Simulation summary

With r2SCAN, we obtain for Zr3WRe5 [R-3] a bulk modulus K of 258 GPa.
With r²SCAN+rVV10, we obtain for Ti2CuHg2 [I4/mmm] a bulk modulus K of 110 GPa.
With r2SCAN, we obtain for K2WO4 [C2/m] a bulk modulus K of 33 GPa.
With r2SCAN, we obtain for MoAlSi [Fdd2] a bulk modulus K of 190 GPa.
Calculations on Mo3Sb [Pm-3n] with PBEsol yield a bulk modulus K of 240 GPa.
With r²SCAN+rVV10, we obtain for Li8Zn2As2Se3 [R-3m] a bulk modulus K of 44 GPa.
With r2SCAN, we obtain for ScMnCo [P4_122] a bulk modulus K of 103 GPa.
With r²SCAN+rVV10, we obtain for K6Na3Al3Sb2As4 [Ibam] a bulk modulus K of 25 GPa.
Calculations on Hf26N35 [C2/m] with r2SCAN yield a bulk modulus K of 188 GPa.
When V2O3 (R-3c) is measured, the bulk modulus is 173.5 GPa. With r²SCAN+U, we obtain for monoclinic vanadium sesquioxide a bulk modulus K of 216 GPa.
Calculations on Na2ZrSe2 [P-3m1] with r²SCAN+rVV10 yield a bulk modulus K of 30 GPa.
With r2SCAN, we obtain for hafnium oxide phosphate (Hf2O(PO4)2) [Cmce] a bulk modulus K of 169 GPa.